a 6-layer stack of BN in Ab Ca Ab Bc Ca Ab stacking, sites lettered from the bottom, anions in capitals by HSE06 on r2SCAN+rVV10 geometries (remark: not checked against measurements) -> share of the valence band maximum on layer 6 from the bottom 0.00 %, conduction band minimum relative to the vacuum above (at M) -0.874 eV, share of the conduction band minimum on layer 1 from the bottom 0.00 %, share of the conduction band minimum on layer 2 from the bottom 2 %, share of the conduction band minimum on layer 3 from the bottom 9 %, share of the conduction band minimum on layer 4 from the bottom 24 %
6-layer stack of MoS2 in AbA BcB CaC AbA BcB AbA stacking, stacking listed bottom to top, anions in uppercase by HSE06 on r2SCAN+rVV10 geometries (remark: not checked against measurements) -> share of the valence band maximum on layer 6 from the bottom 9 %, conduction band minimum relative to the vacuum above (at K) -4.369 eV, share of the conduction band minimum on layer 1 from the bottom 100 %, share of the conduction band minimum on layer 2 from the bottom 0.00 %, share of the conduction band minimum on layer 3 from the bottom 0.00 %, share of the conduction band minimum on layer 4 from the bottom 0.00 %
6L WSe2 (AbA/BcB/CaC/AbA/CaC/BcB), stacking listed bottom to top, anions in uppercase by HSE06 on r2SCAN+rVV10 geometries (remark: not checked against measurements) -> share of the valence band maximum on layer 6 from the bottom 3 %, conduction band minimum relative to the vacuum above (at 0.56 of the way from Γ to K) -3.571 eV, share of the conduction band minimum on layer 1 from the bottom 17 %, share of the conduction band minimum on layer 2 from the bottom 31 %, share of the conduction band minimum on layer 3 from the bottom 25 %, share of the conduction band minimum on layer 4 from the bottom 14 %